Simulation summary

At the HSE06 level, Cs2KNaOI2 (space group Immm) (remark: doubtful: it includes the strain energy of another functional's geometry) shows a formation energy referenced to the I4/mmm phases of Cs2K2OI2 and Cs2Na2OI2 of -4.709 meV atom⁻¹.